SOGGA predicts that the (0001) surface of Fe4Ni [R-3m] (10.0 Å film) has a magnetic moment of 2.3 μB per atom. r²SCAN predicts that BaRh2Ge2 [I4/mmm] has a lattice constant a of 4.187 Å, a lattice constant c of 12.20 Å, a density of 7.586 g/cm³, a mean distance to the nearest neighbour of 2.640 Å and a shortest distance between two atoms of 2.432 Å. HISS gives ScCu6O8 [Fm-3m] a density of states within about 0.4 eV of the Fermi level of 0.327 states/eV per atom. r²SCAN gives a (010)-oriented surface of Ta2Ni2GeSi [Pmc2_1] (14.1 Å film) a surface energy of 2.6 J/m². r²SCAN predicts that the (010) surface of Mn2Fe2Co [Fmmm] (5.9 Å film) (remark: doubtful) has a surface energy of 1.9 J/m². HSE predicts that the (110) surface of TiRuRhZn [F-43m] (6.4 Å film) has a computed band gap of 0.0 eV. LDA predicts that tantalum vanadium silicide (TaVSi) [Pnma] (remark: doubtful: it includes the strain energy of another functional's geometry) has a formation energy of -0.7 eV per atom. GGA-PBEsol gives the neutral point defect V_Np in NpOS [P4/nmm] (24-atom cell, from the pure elements) (remark: doubtful) a formation energy of 5.8 eV. rev-vdW-DF2 gives a sheet of Sn2Ge2S3Se5 (remark: doubtful) an electron affinity of 5.8 eV. HSE predicts that a (110)-oriented surface of intermetallic Rh4PtAl5 [P4/mmm] (8.3 Å film) has a work function of 4.7 eV. PET-OMat-S+D3(BJ) (machine-learned potential) gives Na2ScSbSe4 [P2/m] a bulk modulus of 45 GPa. GGA-PBEsol predicts that a (11-20)-oriented surface of palladium lead fluoride (PdPbF6) [R-3m] (11.0 Å film) has an electron affinity of 7.2 eV.